Computed values

yttrium tungsten nitride YWN₃ (No. 26), neutral point defect V(N) (site 1 of 3), 30-atom cell; DFT-r2SCAN; computed largest energy gap near the Fermi level: 1.121 eV; computed energy of the lowest unoccupied state relative to the highest occupied state: 0.000 eV
Ge₁₁Si (No. 1), neutral point defect Si(Ge) (site 2 of 6), 36-atom cell; DFT (LDA); computed energy of the lowest unoccupied state relative to the highest occupied state: 0.168 eV
yttrium nickel oxide Y₂Ni₂O₇ (No. 227), point defect S(O) (next to 2 Ni), 1 in 28; r2SCAN+rVV10; energy of substitution: 3.5 eV
B-V₂O₅, point defect Re(V), 1 in 8; PBEsol+DMFT; largest persistent d-electron local moment in the paramagnet: 0.772 Bohr magnetons; highest instantaneous on-site magnetic moment of the d electrons: 1.595 Bohr magnetons